Simulation summary

Crystal & Symmetry & Theory & Result \\
\hline
monoclinic Sn$_2$Ge$_2$TeSe$_3$ & Pm, No. 6 & DFT-LDA & mixing energy relative to SnGeSe$_2$ and SnGeTe$_2$ in the Pmn21 structure 0.790 meV per atom \\
monoclinic SnGe$_3$S$_5$Se$_3$ & Cm, No. 8 & GGA-PBEsol & mixing energy relative to Sn$_4$S$_5$Se$_3$ and Ge$_4$S$_5$Se$_3$ in the Cm structure 9.045 meV per atom \\